Computed values

According to r2SCAN+rVV10, CdCl6 (space group P-1) has a me* along [110] of 0.26 m_0 and an effective electron mass at 23° to the a direction of 16 m_0. At the r2SCAN+U level, InTi₂(PO₄)₃ (space group R3̄c, No. 167) shows an effective mass of electrons in the (001) plane of 10 m_0 and a me*[001] of 8.3 m_0. At the r2SCAN+rVV10 level, C₁₃H₁₆O (space group Cc, No. 9) shows a me*[001] of 1.1 m_0 and an effective electron mass along a* of 4.0 m_0. According to r2SCAN+rVV10, KAuS (space group Cmcm) has a me*[001] of 0.24 m_0, a me*[100] of 0.80 m_0 and an electron m* (∥ b) of 0.90 m_0. At the r2SCAN+rVV10 level, Ra₂ZnP₂ (space group Ibam, No. 72) shows a me*[001] of 0.28 m_0, an electron m* (∥ b) of 0.74 m_0 and a me*[100] of 0.77 m_0. At the r2SCAN+rVV10 level, BaAu₂SiSe₄ (space group I222, No. 23) shows a me*[100] of 0.21 m_0, an electron m* (∥ b) of 0.27 m_0 and a me*[001] of 0.40 m_0. At the r2SCAN+U level, Bi11Co2O20 (space group P1) shows a me* at 16° from b of 5.3 m_0, an electron effective mass at 17° from the c axis of 7.9 m_0 and an effective electron mass at 16° to the a* axis of 12 m_0. At the r2SCAN level, Lu₂ZnO₄ (space group C2/m, No. 12) shows an electron effective mass at 19° from the c axis of 0.50 m_0, an electron m* (∥ b) of 0.52 m_0 and an effective electron mass at 19° to the a* axis of 0.55 m_0. According to r2SCAN+rVV10, C₇H₅BrN₂S (space group P1̄, No. 2) has a me* at 6° from b of 3.6 m_0, an electron effective mass at 10° from the c axis of 5.2 m_0 and an effective electron mass at 2° to the a* axis of 23 m_0. At the r2SCAN level, Hf15SiO32 (space group P1) shows an electron effective mass at 16° from [110] of 1.8 m_0, an electron effective mass at 17° from [11̄1] of 2.3 m_0 and an electron effective mass at 16° from [11̄1̄] of 11 m_0. At the r2SCAN+U level, MgTi₁₁O₂₀ (space group Pm, No. 6) shows an electron effective mass at 6° from [101] of 9.9 m_0 and an electron m* (∥ b) of 35 m_0. At the r2SCAN level, BaPtCm₂O₅ (space group P4/mbm, No. 127) shows an effective mass of electrons in the (001) plane of 2.5 m_0 and a me*[001] of 20 m_0. At the r2SCAN level, strontium zincate (SrZnO₂) (space group R3̄m, No. 166) shows an effective mass of electrons in the (001) plane of 0.68 m_0 and a me*[001] of 0.44 m_0. According to r2SCAN+U, K₃CeV₂O₈ (space group P3̄m1, No. 164) has an effective mass of electrons in the (001) plane of 1.6 m_0 and a me*[001] of 4.0 m_0. At the r2SCAN+rVV10 level, dipotassium trisulfide (K₂S₃) (space group Cmc2₁, No. 36) shows a me*[100] of 0.30 m_0, a me*[001] of 0.70 m_0 and an electron m* (∥ b) of 4.8 m_0. At the r2SCAN level, CsZr2(AsO4)3 (space group R-3c) shows an effective mass of electrons in the (001) plane of 7.0 m_0 and a me*[001] of 4.3 m_0. According to r2SCAN+U, Sr₂CoSbO₆ (space group C2/m, No. 12) has an effective electron mass at 2° to the a* axis of 5.0 m_0, an electron m* (∥ b) of 21 m_0 and an electron effective mass at 2° from the c axis of 28 m_0. According to r2SCAN+rVV10, KGeBr3 (space group P21/m) has an effective electron mass at 2° to the a direction of 0.21 m_0, an electron m* (∥ b) of 1.3 m_0 and an effective mass of electrons at an angle of 2° to the normal of the ab plane of 4.1 m_0. According to r2SCAN, BaTi3Nb4O17 (space group Cmcm) has an electron m* (∥ b) of 0.95 m_0, a me*[100] of 2.1 m_0 and a me*[001] of 46 m_0. At the r2SCAN level, Sr₃Y₂PuN₆ (space group C2/m, No. 12) shows an effective electron mass at 17° to the a direction of 4.0 m_0, an electron m* (∥ b) of 5.2 m_0 and an effective mass of electrons at an angle of 17° to the normal of the ab plane of 11 m_0. According to r2SCAN, Na4U3HfN8 (space group R-3m) has an effective mass of electrons in the (001) plane of 14 m_0. At the r2SCAN+U level, FeAuF₆ (space group R3̄, No. 148) shows an effective mass of electrons in the (001) plane of 5.0 m_0 and a me*[001] of 2.1 m_0. According to r2SCAN, Hf₂ON₂ (space group P1, No. 1) has an effective electron mass at 14° to the a direction of 0.83 m_0, an electron effective mass at 13° from the normal to the ac plane of 1.1 m_0 and an electron effective mass at 8° from the c axis of 2.2 m_0. At the r2SCAN+U level, Co₂Fe₃Cr(PO₄)₆ (space group R3, No. 146) shows an effective mass of electrons in the (001) plane of 19 m_0 and a me*[001] of 8.8 m_0.